| Formula | Theory | Remark | Base-10 logarithm of the forward reaction rate constant in s⁻¹ at 200 °C | Base-10 logarithm of the forward reaction rate constant in s⁻¹ at 300 °C | Base-10 logarithm of the forward reaction rate constant in s⁻¹ at 400 °C | log10(k_rev/s⁻¹) at 300 °C, per site at unit coverages |
|---|---|---|---|---|---|---|
| scission of RhF* into Rh* and F* on a RhAl(110) surface exposing both Al and Rh | harmonic transition-state theory on r2SCAN+rVV10//rev-vdW-DF2 | the same calculation in rev-vdW-DF2 missed its lab check on barriers | 8.9 | 9.5 | 10.0 | 4.3 |